DFT results

DD-PBE0 + transition-state theory with r2SCAN prefactors predicts that a-InGaZnO$_{4}$:H_i (sample #2, 168 atoms) (remark: a learned potential made the glass; the activation energy is too high, to judge by measurements) has an E$_{a}$ from an Arrhenius fit of the defect diffusivity over 100–400 °C, charge state +1 of 1.09 eV and a log10 of the diffusion pre-exponential factor D$_{0}$ in cm²/s, charge state +1, 100 to 400 °C of -1.8.